Simulation summary

Crystal & Space group & Case & Functional & Remark & Result \\
\hline
CsAcF4 & P4/mmm & - & SevenNet-l3i5 (machine-learned potential) & without LO-TO splitting & highest zone-center phonon 325 cm-1 \\
As1 Sb3 Sn4 Sr2 & Cm & - & DFT (LDA) & doubtful: it includes the strain energy of another functional's geometry & formation energy -0.47 eV/atom \\
Al1 In1 Na2 Se4 & I-4 & fixed Ag2InAlSe4 cell & DFT-HSE06 & without LO-TO splitting & highest zone-center phonon 377 cm-1 \\
Ag1 B2 Cu1 S4 & I-4 & - & DFT-HSE06 & doubtful: it includes the strain energy of another functional's geometry & energy of mixing from CuBS2 and AgBS2 in the I-42d structure 27.06 meV/atom \\
C1 Ga1 W2 & R3m & +2.4% equibiaxial strain in (0001), other strain components zero & DFT-r2SCAN & - & lowest optical phonon at the zone centre (negative if imaginary) 97.30 cm⁻¹ \\
Be1 Cd4 Se1 Te4 & Imm2 & - & PET-OMat-S (machine-learned potential) & - & lowest optical phonon at the zone centre (negative if imaginary) 28.48 cm⁻¹ \\
As1 In1 Sr1 & P3m1 & - & rev-vdW-DF2 & - & calculated band gap 0.54 eV \\
Ag1 Co2 Ru1 & P3m1 & at 9 gigapascals & DFT-r2SCAN & - & volume 12.7 Å³/atom \\
Al2 La1 Pt3 & P6/mmm & sheared by +6.75% between the [0001] and [11-20] axes & SG4 & - & density of states within about 0.2 eV of the Fermi level 0.327 states/eV per atom; energy relative to the unstrained cell 18.46 meV/atom; shear stress 4.917 GPa \\
Hf3Te2 & I4/mmm & +3% uniaxial strain along [100] & rVV10 & - & density of states within about 0.2 eV of the Fermi level 0.546 states/eV per atom; energy relative to the unstrained cell 6.103 meV/atom; uniaxial stress, positive in tension 2.680 GPa \\
Al3 B1 N3 P1 & Amm2 & - & vdW-DF2 & - & volume 11.7 Å³/atom \\
Cu1 Mg3 S3 Se1 & Cm & - & PET-MAD-S 1.6 (machine-learned potential) & - & volume 22.3 Å³/atom \\
Cd2 Ge1 O6 Zn3 & R3 & - & DFT-HSE06 & - & calculated smallest direct gap 2.780 eV; hole mass (harmonic mean over directions) 0.839 m_e \\
Mn1 O3 Si1 & R-3 & +1.6% equibiaxial strain in (0001), other strain components zero & DFT-r2SCAN & without LO-TO splitting & highest zone-center phonon 768 cm-1 \\
Ga1 Nb1 O4 & C2/m & - & B3LYP+SOC & - & calculated band gap 5.44 eV \\
Hf1 S1 Se1 & P-3m1 & - & rVV10 & without LO-TO splitting & highest zone-center phonon 304 cm-1 \\